DFT results

compound, symmetry, system, theory, result
Zn₄Cd₄Se₃Te₅, Pm, -, DFT-PBEsol, formation enthalpy -0.45 eV atom⁻¹
Ni₂Pd, P3̄m1, "(101̄0) slab, thickness t = 9.1 Å", DFT-r2SCAN, total magnetic moment per atom 0.63 μB/atom